First-principles data

1. Al₆Rh₅Ru (0 0 1) surface (Immm), slab thickness = 18.9 Å: PET-OMat-S (machine-learned potential) surface energy per unit area 1.90 J m-2
2. Ba₄PPt (0 0 1) surface (C2/c), slab thickness = 9.5 Å: r2SCAN+SOC (remark: doubtful: it includes the strain energy of another functional's geometry) surface energy per unit area 0.30 J m-2
3. CaMoO₄ (1 1 0) surface (I4₁/amd), slab thickness = 7.8 Å: r²SCAN surface energy per unit area 0.58 J m-2
4. Sn₇Y₃ (0 1 0) surface (Cmmm), slab thickness = 13.1 Å: r²SCAN surface energy per unit area 1.08 J m-2
5. PdRh₅ (1 1 0) surface (P4/mmm), slab thickness = 5.7 Å: vdW-DF (remark: doubtful: it includes the strain energy of another functional's geometry) surface energy per unit area 2.02 J m-2
6. orthorhombic IrSi (1 1 0) surface, slab thickness = 9.8 Å: GGA-PBEsol surface energy per unit area 2.33 J m-2
7. PbS₃Sn₂ (112̄0) surface (P3̄m1), slab thickness = 8.2 Å: GGA-PBEsol surface energy per unit area 0.27 J m-2
8. Bi₂SSe₂ (0 0 1) surface (Pnma), slab thickness = 5.8 Å: r2SCAN+rVV10 surface energy per unit area 0.46 J m-2